First-principles data

Formula	Symmetry	Theory	Result
monoclinic MgPd2ZnGa	P21/m	DFT-r2SCAN	calculated band gap 0.0 eV
ThTa2O7	C2/m	DFT-r2SCAN	mean Bader basin volume V_Bader of Th 16.9 Å3; mean Bader basin volume V_Bader of Ta 9.0 Å3; mean Bader basin volume V_Bader of O 12.9 Å3
Ti2Bi	I4/mmm	DFT-r2SCAN	interband imaginary permittivity ε″ at 0.5 eV 26; interband imaginary permittivity ε″ at 0.75 eV 29; interband imaginary permittivity ε″ at 1 eV 35; interband imaginary permittivity ε″ at 1.25 eV 28; interband imaginary permittivity ε″ at 1.5 eV 27; interband imaginary permittivity ε″ at 2 eV 28
rhombohedral SrCu3S3	R-3	DFT-r2SCAN	spectral extent of optical hyperbolicity 0.46 eV; mean interband ε″ (800–2500 nm) 4.2
Li6Ge2O7	P21/c	DFT-r2SCAN	elastic constant C44 51.1 GPa; elastic constant C55 39.0 GPa; elastic constant C66 47.8 GPa; elastic constant C15 -5.1 GPa; elastic constant C25 -4.7 GPa; elastic constant C35 15.4 GPa
triclinic C18H20N4O8	P-1	r2SCAN+rVV10	valence-band separation E_v1 − E_v2 0.16 eV
orthorhombic BaAu2Ga	Pmmn	DFT-r2SCAN	Ba 5d PDOS at E_F (states/eV/Ba atom) 0.43; Au 5d PDOS at E_F (states/eV/Au atom) 0.088; Ga 4s PDOS at E_F (states/eV/Ga atom) 0.076; Ga 4p PDOS at E_F (states/eV/Ga atom) 0.73
rhombohedral LaAu4In3	R-3m	DFT-r2SCAN	unscreened Drude plasma energy 5.27 eV; unscreened plasma energy (minimum over polarisation directions) 3.67 eV; lowest plasmon excitation energy 11.68 eV; localized surface plasmon resonance quality factor −ε_1/ε_2 at 633 nm 0.37; solar-weighted absorptance of an optically thick sample 31 %; luminous transmittance T_lum for a 10 nm thin film 17 %
rhombohedral Pu2Rh3Al	R-3m	DFT-r2SCAN	magnetic moment per atom 0.0 Bohr magnetons per atom
orthorhombic RaSbO2Br	Cmcm	DFT-r2SCAN	oxygen electric field gradient (V_zz) 6.89 ×10²¹ V/m²; quadrupole asymmetry parameter for oxygen 0.67; magnitude of e²qQ/h at the O site 4.27 MHz; maximum oxygen nuclear quadrupole resonance (NQR) frequency 1.19 MHz; bromine electric field gradient (V_zz) 2.45 ×10²¹ V/m²; quadrupole asymmetry parameter for bromine 0.84
BaSnF4	R-3m	DFT-r2SCAN	F 2p orbital occupancy per atom 5.7; normalized first moment of the occupied F 2p projected density of states about the VBM -3.44 eV
monoclinic LaTa2O6	C2/m	DFT-r2SCAN	avg. Bader charge (La) 2.27 e; avg. Bader charge (Ta) 2.79 e; avg. Bader charge (O) -1.31 e
full-Heusler Ni2HfSn	Fm-3m	DFT-r2SCAN	minimum Ni–Hf interatomic distance 2.70 angstrom; minimum Ni–Sn interatomic distance 2.70 angstrom
Rb2TcBr2Cl4	I4/mmm	r2SCAN+rVV10	electron DOS mass m_de 4.2 mₑ; conduction-band effective DOS at room temperature 2.2e+20 cm^-3; energy of the next same-spin conduction band above the lowest conduction band 0.02 eV; hole effective mass 3.0 mₑ; m_h* (DOS) 4.8 mₑ; effective density of states in the valence band at room temperature 2.6e+20 cm^-3
tetragonal LaY2Mg	P4/mmm	DFT-r2SCAN	normalized volume derivative of the magnetic moment, (V/M)(dM/dV) 1.53; bulk modulus B 35.8 GPa
CuPtAsO6	C2/c	r2SCAN+U	Cu 3d PDOS at E_F (states/eV/Cu atom) 0.12; Pt 5d PDOS at E_F (states/eV/Pt atom) 0.67; As 4s PDOS at E_F (states/eV/As atom) 0.009; As 4p PDOS at E_F (states/eV/As atom) 0.017; O 2p PDOS at E_F (states/eV/O atom) 0.29